First-principles data

Within PBEsol on HSE06 geometries, the Ta–Zn complex (Ta_Sn–Zn_Sn) in rutile SnO₂ (net charge +1, spin quantum number 1, approx. C1 local symmetry) (remark: not a gapped ground state in this method) is found to have a summed spin population Σρ(O) of 2.03 electrons, a summed spin population Σρ(Sn) of -0.05 electrons, a summed spin population Σρ(Ta) of 0.00 electrons and a summed spin population Σρ(Zn) of 0.02 electrons.
A vanadium atom occupying a Ti lattice site in antiferrodistortive SrTiO₃ (net charge -1, spin quantum number 1, approx. C1 local symmetry) was studied in PBEsol on HSE06 geometries (remark: some of the distortion may be the host's own), where its summed spin population Σρ(O) equals 0.10 electrons, its summed spin population Σρ(Sr) equals 0.02 electrons, its summed spin population Σρ(Ti) equals 0.52 electrons and its summed spin population Σρ(V) equals 1.36 electrons.
Within r2SCAN on HSE06 geometries, Zr on Y's site in cubic Y2O3 (Ia-3) (charge 0, spin 1/2, on the Y site with 6 O at a mean 2.28 Å, about C3 symmetry) is found to have a summed spin population Σρ(O) of 0.36 electrons, a summed spin population Σρ(Y) of 0.19 electrons and a summed spin population Σρ(Zr) of 0.45 electrons.
Within DD-PBE0 on HSE06 geometries, Tc on Ti's site in rutile TiO2 (P42/mnm) (charge -2, spin 3/2, about Cs symmetry) (remark: this charge is never the stable one) is found to have a summed spin population Σρ(O) of 0.37 electrons, a summed spin population Σρ(Tc) of 1.65 electrons and a summed spin population Σρ(Ti) of 0.98 electrons.
Within r2SCAN on HSE06 geometries, a vacancy on the Si sublattice (V_Si) in zircon-type ZrSiO₄ (net charge 0, spin quantum number 1, approx. C1 local symmetry) (remark: a lower, rearranged state exists; the state is in doubt) is found to have a summed spin population Σρ(O) of 1.99 electrons, a summed spin population Σρ(Si) of 0.00 electrons and a summed spin population Σρ(Zr) of 0.01 electrons.
A Rh atom occupying a Zr lattice site (Rh_Zr) in monoclinic ZrO₂ (q = -2, S = 1/2, approximately C1 symmetry) was studied in DD-PBE0 on HSE06 geometries (remark: this charge is never the stable one), where its summed spin population Σρ(O) equals 0.17 electrons, its summed spin population Σρ(Rh) equals 0.81 electrons and its summed spin population Σρ(Zr) equals 0.02 electrons.